{"compound": "a-InGaZnO4 containing one V_O", "system": "realization no. 4 of the 168-atom cell", "method": "HSE06 (relaxed in HSE06)", "remark": "a learned potential made the glass; not checked against measurements", "long-range diffusion barrier relative to the most stable site, q = +2 [eV]": 1.52}
{"compound": "electron-impact dissociative attachment of PH2Br gas forming PH2 and Br⁻", "method": "PBE0-D3(BJ)//ωB97X-D3(BJ)", "remark": "not checked against measurements", "thermodynamic threshold energy at 0 K [eV]": -0.52}
{"compound": "Os2Al3", "space_group": "I4/mmm", "system": "off-center O on Os's site", "method": "RPBE", "remark": "not checked against measurements", "relative formation energy of O (most stable site = 0) under extreme Os-rich conditions, at which a native defect forms at no energy cost [eV]": 0.00, "relative formation energy of O (most stable site = 0) under extreme Al-rich conditions, at which a native defect forms at no energy cost [eV]": 0.00, "relative formation energy of O (most stable site = 0) at chemical potentials midway between the two limits [eV]": 0.00}
{"compound": "clean (111) facet of Cu2O", "system": "ordered monolayer of the phosphonic acid C12H11O3P (R-PO(OH)2 → RPO3H* + H*, R = biphenyl-4-yl, H* on a surface anion)", "method": "optB88-vdW on rev-vdW-DF2 geometries", "remark": "this kind of calculation missed its lab check; a non-stoichiometric surface may be more stable; at one density or more, not every molecule is bonded to the surface; at one density or more, protons moved, so the layer isn't quite the equation's product; at one density or more, includes a rearrangement of the surface", "surface density that minimises the energy per molecule, of the two values 3.23 and 4.84 [molecules/nm²]": 3.23}
{"compound": "Si(111) with a monolayer of Br (one on each outermost Si atom)", "system": "etch step (*Si)3SiBr + HF(g) → (*Si)3SiF + HBr(g) (HF replacing Br), simulation cell of 1.15 nm²", "method": "HSE06-D3(BJ)//r2SCAN+rVV10 with a CCSD(T) cluster correction", "remark": "not checked against measurements", "binding energy of the reactant to the surface (negative if bound) [eV]": -0.15, "ΣE(isolated products) − ΣE(isolated reactants) [eV]": -0.07, "reaction energy ΔE_r (free reactants to adsorbed products, desorption excluded) [eV]": -0.34, "desorption energy of the gas-phase product [eV]": 0.27}
{"compound": "aqueous equilibrium [Sc(H2O)7]³⁺ + Cl⁻ ⇌ [ScCl(H2O)7]²⁺", "method": "r2SCAN-D4/SMD//B3LYP-D4 with no outer waters", "remark": "the same calculation in ωB97M-V/SMD missed its lab check; the method's mean absolute error on like measurements is 8.8 log units", "log K for binding at 25 °C": 7.6}
{"compound": "near-interface O vacancy in Al2O3/GaN(0001)", "system": "1.1 Å into amorphous Al2O3 from interface 1, Ga face (0001) of GaN against Al2O3, site bonded to 2 Al + 1 Ga", "method": "HSE", "remark": "one site in one model; a metastable level; includes a wider rearrangement of the stack; not converged with the cell's size; a lower structure may be missing; this method missed its lab check; includes rebonding", "ε_vert(+2→+1) − E_VBM(GaN) [eV]": 3.56, "Franck-Condon shift in the final state of the +2 → +1 charge transition [eV]": 1.01, "ε_vert(+1→+2) − E_VBM(GaN) [eV]": 1.10, "Franck-Condon shift in the final state of the +1 → +2 charge transition [eV]": 1.46, "mass-weighted displacement ΔQ between charge states +2 and +1 [amu^½ Å]": 5.2}
{"compound": "Al–N scission by 2 HF(aq) in the Al(OH)2(H2O)-NHAl(OH)2(H2O) cluster representing AlN", "system": "1 M pre-complexed etchant, +3 explicit H2O, new metal-ligand bond forms first", "method": "ωB97M-V/SMD//B3LYP-D4", "remark": "this method missed its lab check; rough, as its top isn't a saddle; the metal has fewer neighbors than in many solids, so may react far more easily than its film; the metal may hold too few waters; ωB97M-V's barriers on metals are below measured ones; forms with a further bridge, which can be much lower, were left out", "gas-phase electronic term ΔE‡_gas of the Gibbs energy of activation at 25 °C [kJ mol⁻¹]": 62.7, "solvation part of ΔG_act (continuum model, T = 25 °C) [kJ mol⁻¹]": 11.9, "ΔZPE term of the free-energy barrier ΔG‡ at 25 °C [kJ mol⁻¹]": -13.1, "thermal contribution to the activation enthalpy (excluding zero-point energy) at 25 °C [kJ mol⁻¹]": 1.6, "−TΔS‡ at 25 °C [kJ mol⁻¹]": -4.5}
{"compound": "monoclinic hafnia", "space_group": "P21/c, #14", "system": "ruthenium dopant on a hafnium site (Ru_Hf), charge +1, spin 3/2, about C1 symmetry, nucleus: Ru with 6 O at 1.87 to 2.06 Å, part of the defect and with the most spin", "method": "PBEsol on HSE06 geometries", "remark": "transition-metal guests' couplings missed their lab check; the orbital term is left out, and may be large", "A_iso(¹⁰¹Ru) [MHz]": 43.0, "b(¹⁰¹Ru) [A∥ = a + 2b] [MHz]": -2.40}
{"compound": "the reaction SiClCH2CHCH2* → SiCH2CHCH2* + Cl* on Si-terminated CoSi2(111)", "method": "RPBE//rev-vdW-DF2", "remark": "the saddle has no imaginary mode on a rigid slab", "E_a from the adsorbed reactant [eV]": 0.86}
{"compound": "clean copper (111) surface", "system": "full inhibitor layer of pentanenitrile (bound by BuCN → C5H8N* + ½ H2), 1.48 nm² periodic slab, molecular surface concentration 6.1 nm⁻²", "method": "r2SCAN+rVV10", "remark": "the full layer is unfavourable at 200 °C and 100 Pa; this layer may not form", "diameter of the largest hole left once the weakest-bound molecule is removed [Å]": 1.6, "fraction of surface area covered by the molecules' vdW spheres": 1, "diameter of the largest opening between the molecules [Å]": 0.0, "mean molecular height above the surface, measured to the topmost atom [Å]": 8.2}
{"compound": "reaction 3 MoO2Cl2(g) + 4 H2(g) → Mo(s) + 2 MoOCl3(g) + 4 H2O(g)", "method": "optB88-vdW//rev-vdW-DF2", "remark": "this method missed its lab check, putting depositions too far uphill", "ΔE_el for the reaction [eV]": 1.01, "thermodynamic driving force as ΔG of reaction at 200 °C, each gas at 1 bar [eV]": 1.80, "thermodynamic driving force as ΔG of reaction at 300 °C, each gas at 1 bar [eV]": 1.82, "thermodynamic driving force as ΔG of reaction at 400 °C, each gas at 1 bar [eV]": 1.85}
{"compound": "antipolar orthorhombic Pbca ZrO2 with a cerium cation fraction of 6.25%", "system": "film constrained in plane to the (111) net of the polar phase, biaxially strained by -2%, own lowest-energy orientation, alloy modeled by one Zr30Ce2O64 SQS", "method": "GGA-PBEsol", "remark": "not checked against measurements", "shortest cell edge in the pseudocubic setting [Å]": 5.025, "median of the three pseudocubic lattice parameters [Å]": 5.061, "length of the longest pseudocubic cell edge [Å]": 5.224}
{"compound": "amorphous In-Ga-Zn oxide (In:Ga:Zn = 3:1:1)", "system": "O atom (bonded to 3 In and 1 Ga; 3.31 Å from the defect) at interstitial H (charge +1; as a hydroxyl; nearest metals Ga at 2.6 Å, In at 2.6 Å, In at 2.6 Å, In at 3.0 Å and Zn at 3.2 Å)", "method": "LAK on r2SCAN geometries", "remark": "such values missed their lab check; a learned potential made the glass", "electric quadrupole coupling constant C_Q of the O-17 nucleus [MHz]": 2.24}
{"compound": "metathesis reaction MoOF4 + BH3 → MoH(O)F3 + BH2F in the gas phase", "method": "ωB97X-D3(BJ)", "bond length r(Mo–F) (reactant 1, reacting bond) [Å]": 1.84, "Mayer bond order (MBO) of the reactive Mo–F bond in the first reactant": 0.90, "Hirshfeld atomic charge on molybdenum in reactant 1 [e]": 1.13, "length of the reacting B–H bond in the second reactant [Å]": 1.20, "Mayer bond order of the reacting B-H bond in the second reactant": 0.98, "net atomic charge of B in the second reactant from Hirshfeld analysis [e]": 0.18}
{"compound": "bare Ru(0001)", "system": "reaction Ru(tmm)(CO)3 → Ru(tmm)(CO)2* + CO* (Ru(tmm)(CO)3 = tricarbonyl(trimethylenemethane)ruthenium) at a full inhibitor layer of isopropanol (bound by iPrOH → C3H7O* + ½ H2; 3.8 per nm²), less one molecule per cell,, 1.57 nm² cell, gas at 10 Pa", "method": "transition-state theory on rev-vdW-DF2//r2SCAN+rVV10", "remark": "not checked against measurements; an unconfirmed saddle; the inhibitors move aside, over an unknown barrier; the product can fall back, so it assumes a further step that takes 1 s; with estimated vibrations", "base-10 logarithm of the per-site net rate in s⁻¹ at 150 °C, assuming no competing reactions": 0.5, "base-10 logarithm of the per-site net rate in s⁻¹ at 250 °C, assuming no competing reactions": 0.4, "base-10 logarithm of the per-site net rate in s⁻¹ at 350 °C, assuming no competing reactions": 0.4}
{"compound": "amorphous indium gallium zinc oxide with an atomic ratio of In:Ga:Zn = 4:1:1", "system": "O atom (bonded to 2 In and 1 Ga; 3.94 Å from the defect) at interstitial H (charge +1; as a hydroxyl; nearest metals In at 2.4 Å, In at 2.6 Å, In at 2.7 Å, Zn at 2.7 Å and In at 3.1 Å)", "method": "r²SCAN", "remark": "not checked against measurements; a learned potential made the glass; without the cell's charged background, about 0.2 eV higher per unit of positive charge; with the core hole its sign may differ", "O 1s binding energy shift without final-state effects, relative to the O average in the defect-free film [eV]": 0.14, "O 1s binding energy shift without final-state effects, relative to the same atom in the absence of the defect [eV]": 0.12}
{"compound": "gas-phase reaction PtMe2(cod) + HF → PtMeF(cod) + CH4", "system": "cod: 1,5-cyclooctadiene", "method": "CCSD(T)//PBE0-D3(BJ)", "remark": "not checked against measurements; the barrier from the reactants' complex may be much higher", "apparent enthalpy barrier of the single step at 298 K, relative to infinitely separated reactants [kJ mol⁻¹]": 93.0}
{"compound": "dehydrated amorphous SiO2 with 1.4 free OH groups per nm² and strained, exposed Si atoms", "system": "reaction O-H* + Ru(tmm)(CO)3 → O-Ru(CO)3(tmm·H)* (Ru(tmm)(CO)3 = tricarbonyl(trimethylenemethane)ruthenium) at a full inhibitor layer of aniline (bound by aniline → C6H6N* + H*; 1.4 per nm²), less one molecule per cell,, 10 Pa gas pressure, 1.45 nm² cell", "method": "transition-state theory on optB88-vdW//r2SCAN+rVV10", "remark": "not checked against measurements; one patch of a glass that a learned potential made; the product can fall back, so it assumes a further step that takes 1 s; the slab has a lower form; with estimated vibrations", "base-10 logarithm of the per-site net rate in s⁻¹ at 150 °C, assuming no competing reactions": -4.0, "base-10 logarithm of the per-site net rate in s⁻¹ at 250 °C, assuming no competing reactions": -4.2, "base-10 logarithm of the per-site net rate in s⁻¹ at 350 °C, assuming no competing reactions": -5.7}
{"compound": "the fourth intermediate in the aqueous cleavage of the Si-N bond of SiF3-NHSiH3 (a cluster model of silicon nitride) by NH2OH (by its O)", "system": "3 further explicit waters, etchant at 1 mol/L, associative path; at this point: adduct", "method": "B3LYP-D4/C-PCM", "distance between the central Si and the leaving N [Å]": 1.961}
{"compound": "(0001) surface of AlN with three quarters of the outermost aluminum atoms bonded to NH2 and the remainder to NH3", "system": "band of the less bonded N-H stretch of hydrogen-bonded NH2 bonded to Al (3 modes per cell), in-plane cell area of 1.0 nm²", "method": "r2SCAN+rVV10", "remark": "the slab has an unscreened polarization field", "harmonic vibrational frequency (intensity-weighted average) [cm-1]": 3519, "harmonic frequency of the deuterated isotopologue (D replacing H) [cm-1]": 2578}
{"compound": "surface reaction CCHC(ads) → CHC(ads) + C(ads) on the Si/Ti-terminated (131) face of C54-TiSi2 (lattice parameters a < b < c)", "method": "harmonic transition-state theory on RPBE//rev-vdW-DF2", "remark": "the surface itself rearranges; the barrier may be too low, as DFT didn't follow the whole path", "log10 of the reverse rate constant in s⁻¹ at 300 °C, per site at unit coverages": 5.7}
{"compound": "gas-phase dissociative electron attachment e⁻ + Re(OMe) → Re + OCH3⁻", "method": "CCSD(T)//ωB97X-D3(BJ)", "remark": "not checked against measurements", "thermodynamic threshold energy at 0 K [eV]": 1.18}
{"compound": "dissociation of adsorbed Ti(CH3)Cl3 into adsorbed Ti(CH2)Cl3 and H on the N/Ti-terminated TiN(100) surface", "method": "optB88-vdW//rev-vdW-DF2", "remark": "this method puts whole depositions too far uphill", "ΔE of reaction with adsorbates at infinite separation [eV]": 0.95}